## amorphous In-Ga-Zn oxide (In:Ga:Zn = 1:2:1), H atom (of a hydroxyl; nearest O at 0.977 and 1.90 Å; its O has In at 2.21 Å (which has 6 O), In at 2.25 Å (5 O)) at interstitial H (charge +1; as a hydroxyl; nearest metals Ga at 2.4 Å, In at 2.6 Å, In at 2.7 Å, In at 2.9 Å and In at 3.0 Å)
LAK on r2SCAN geometries results
remark: such values missed their lab check, which had only other elements; a learned potential made the glass
C_Q (e²qQ/h) of ²H: 0.253 MHz
quadrupole asymmetry parameter η: 0.07

## a-In–Ga–Zn–O with cation ratio In:Ga:Zn = 2:1:1, H atom (neighbours Zn at 1.62 Å (which has 3 O), Ga at 1.83 Å (4 O); nearest O at 2.45 and 2.65 Å) at interstitial H (charge -1; as H on metal; nearest metals Zn at 1.6 Å, Ga at 1.8 Å, In at 3.0 Å, In at 3.2 Å and Zn at 3.3 Å)
HSE06 on r2SCAN geometries results
remark: such values missed their lab check, which had only other elements; a learned potential made the glass; usually not the lowest form at this charge
C_Q (e²qQ/h) of ²H: 0.081 MHz
quadrupole asymmetry parameter η: 0.03